First-principles data

the Bethe-Salpeter equation (on r²SCAN's bands) gives AgTaO3 in R-3c a BSE-calculated electron–hole binding energy of the lowest-lying spin-singlet exciton of 0.217 eV, an energy offset ΔE of the lowest optically bright exciton from the lowest singlet state of 0.000 meV and a singlet–triplet energy gap ΔEST of 2.6 meV.
r2SCAN predicts that Ni3Na2S4 in Fddd has a low-frequency dielectric constant of 17.3.
PBEsol, quasi-harmonic to first order gives skutterudite Os4YP12 an average linear thermal expansion coefficient from 300 to 1000 K calculated with PBEsol of 8.1 ppm/K, a direction-averaged linear CTE at 300 K from PBEsol of 7.2 ppm/K, a Grüneisen γ (PBEsol, 300 K) of 1.74 and a PBEsol thermal pressure coefficient at 300 K of 4.00 MPa/K.
derived from VASP (r²SCAN) and from harmonic phonons (PBEsol) gives Zr2N in P42/mnm a harmonic volumetric lattice heat capacity CV/V at 298 K (PBEsol) of 2.14 MJ/(m³·K).
a calculation of effective masses (r²SCAN on HSE06's structure, without spin-orbit coupling) gives CuPt-ordered InGaP2 in R3m a mean hole effective mass mh* of 0.41 mₑ, a conduction-band density of states effective mass of 0.12 mₑ, a m*e along the lightest axis of 0.10 mₑ, a heaviest principal electron mass of 0.19 mₑ, a splitting between the lowest and next conduction bands at the conduction band minimum of 1.02 eV and a hole DOS mass of 1.02 mₑ. In the lab, InGaP2 (partially ordered, R3m) shows an electron mass of 0.08 m_e (film, from linear shift of interface free-electron to acceptor line in GaAs/InGaP2 heterostructure, magneto-photoluminescence).
r2SCAN gives NiSi3P4 in I-42m a net spin moment of 0.00 μB per atom.
r²SCAN+D4 predicts that TiGeTe6 in C2/m has an enthalpy of formation of -0.34 eV atom⁻¹.
r2SCAN predicts that CdZn12 in I4/mmm has a net spin moment of 0.00 μB per atom.